Computed values

At the PET-OMAD-S (machine-learned potential) level, HfZrAl (P63/mmc) shows an arithmetic mean of the Voigt and Reuss shear moduli of 55.08 GPa, a polycrystalline Young's modulus (Hill) of 140.8 GPa, an elastic modulus C11 of 186.8 GPa, an elastic modulus C12 of 88.74 GPa, an elastic modulus C13 of 51.79 GPa and an elastic modulus C33 of 195.9 GPa.